DFT results

Tm9Cr3Sb4O28 in P2 by r2SCAN+U (remark: 4f levels left out) -> calculated E_gap 2.56 eV
stannite-type CuZn2GaS4 by r2SCAN -> BTE-calculated LTC along the a axis at 300 K using r2SCAN 15.76 W/mK, b-axis lattice thermal conductivity at 300 K from the Boltzmann transport equation with r2SCAN 15.76 W/mK, r2SCAN BTE lattice thermal conductivity along c at 300 K 16.61 W/mK, cutoff MFP giving half of the total lattice thermal conductivity at 300 K by the BTE with the r2SCAN meta-GGA 303.9 nm, isotropic average of the lattice thermal conductivity tensor at 300 K without isotopic disorder (phonon Boltzmann equation, r2SCAN meta-GGA) 16.28 W/mK, four-phonon scattering fraction for heat-carrying modes at 300 K from the Boltzmann transport equation with r2SCAN 14.9 %